Calculated properties

Q: What does LAK on r²SCAN geometries give for a Zn atom (bonded to 4 O; 2.60 Å from the defect) at interstitial H (charge -1; as a hydroxyl; nearest metals Zn at 2.3 Å, Ga at 2.4 Å, Zn at 2.6 Å, Ga at 2.7 Å and Zn at 2.7 Å) in amorphous InGaZnO4 (remark: such values missed their lab check; a learned potential made the glass; the structure isn't a minimum in HSE06; it may ionize in a larger cell; metals trap two of the electrons, and in HSE06 such forms are almost never as stable as charge +1; includes a lasting rearrangement of the glass)?
A: The nuclear quadrupole coupling constant C_Q of ⁶⁷Zn is 18.3 MHz.